First-principles data

Within HSE06-D3(BJ)//r2SCAN+rVV10 with a ωB97M-V cluster correction, the reaction O-Sn(NMe2)3* + H2O2 → O-Sn(NMe2)2(OOH)* + HNMe2 (co-reactant's ligand exchange; following O-H* + Sn(NMe2)4 → O-Sn(NMe2)3* + HNMe2; the grafted Sn is bonded to one O of the surface) on α-cristobalite SiO2(101) surface with 4.9 single silanol groups/nm² (1.63 nm² cell) (remark: r2SCAN+rVV10 missed its lab check on barriers) is found to have a transition-state energy above the adsorbed reactants of 0.28 eV, a TS energy relative to isolated reactants of -0.55 eV, a transition-state energy relative to the adsorbed products of 0.45 eV and an overall barrier for reaction and desorption, taken as the largest uphill energy difference from any earlier to any later state of 0.77 eV.
Within rev-vdW-DF2//r2SCAN+rVV10, the reaction PH2C(CH3)3(g) → PHC(CH3)3* + H* (dissociative adsorption) at neighbouring atoms of two dimers in one row (bare Si and bare Si) on unpassivated, adsorbate-free Si(001) surface, 2×1 (2.36 nm² cell) (remark: r2SCAN+rVV10 missed its lab check on barriers; the path was followed in a higher electronic state) is found to have a transition-state energy relative to the adsorbed state of 0.62 eV.